DFT results

hydroxylated monoclinic ZrO2(001), with 7.5 bridging OH per nm², after replacing 5.6 OH per nm² by Cl, 1.07 nm² cell
functional: r2SCAN+rVV10
remark: from a provisional projection
mean ICOHP for Cl-Zr pairs where the added Cl binds to 2 Zr: -2.98 eV
average Cl–Zr ICOBI of added Cl atoms coordinated to 2 Zr: 0.47